DFT results

crystal & space group & case & theory & theoretical band gap [eV] \\
\hline
D022 TaPd$_3$ & I4/mmm & biaxially strained by +1.5% in the (001) plane & HSE06 & 0.00 \\
ordered Cd$_{0.25}$Zn$_{0.75}$S$_{0.75}$Te$_{0.25}$ & Cm & +3% [100] uniaxial strain, lateral dimensions fixed & mTASK & 1.64 \\